First-principles data

EAM (force field) gives Ta2Fe2MoNi (C2/m) an aggregate shear-wave velocity VS of 2.538 km/s and an elastic Debye temperature θD of 351.1 K.

HSE06 predicts that La2Zn2AlGa (Cm) has an aggregate shear-wave velocity VS of 2.692 km/s and an elastic Debye temperature θD of 310.6 K.

WC gives Mg4ZnO5 (Immm) an aggregate shear-wave velocity VS of 5.147 km/s and an elastic Debye temperature θD of 797.0 K.

PBEsol predicts that Mn2VAl3 (P4/mmm) has an aggregate shear-wave velocity VS of 4.021 km/s and an elastic Debye temperature θD of 563.0 K.

PBEsol predicts that Rb3AlGa2Bi3H3 (R3) has an aggregate shear-wave velocity VS of 1.606 km/s and an elastic Debye temperature θD of 176.5 K.

r2SCAN gives titanium orthosilicate (TiSiO4) (Cmmm) an aggregate shear-wave velocity VS of 6.154 km/s and an elastic Debye temperature θD of 973.9 K.

PET-MAD-S 1.6 (machine-learned potential) gives Ga3AlNSbAs2 (Pm) an aggregate shear-wave velocity VS of 2.788 km/s and an elastic Debye temperature θD of 337.0 K.

PET-OMat-S (machine-learned potential) predicts that Rb3Cr3Te5S (Cm) has an aggregate shear-wave velocity VS of 1.894 km/s and an elastic Debye temperature θD of 202.6 K.

PET-OMat-S (machine-learned potential) predicts that MgCdAg2Sc2Te6 (P1) has an aggregate shear-wave velocity VS of 1.125 km/s and an elastic Debye temperature θD of 116.3 K.

SevenNet-0 (machine-learned potential) predicts that HgZn2CdSSe3 (Cm) has an aggregate shear-wave velocity VS of 1.650 km/s and an elastic Debye temperature θD of 186.9 K.

Stillinger-Weber (force field) gives CdHgZnSe3 (Cc) an aggregate shear-wave velocity VS of 1.969 km/s and an elastic Debye temperature θD of 220.9 K.

PET-MAD-S 1.6 (machine-learned potential) gives Ga3AlPBi2As (Pmm2) an aggregate shear-wave velocity VS of 2.306 km/s and an elastic Debye temperature θD of 255.9 K.